First-principles data

The Ge_La–Ge_La complex in A-type La2O3 (charge +1, spin 1/2, about C1 symmetry, nucleus: Ge with 3 O at 1.80 to 1.87 Å, part of the defect and with the most spin) was studied in r²SCAN on HSE06 geometries (remark: this charge is never the stable one), where its ⁷³Ge quadrupolar coupling constant equals -26.4 MHz and its Voronoi atomic spin population ρ equals 0.478 electrons.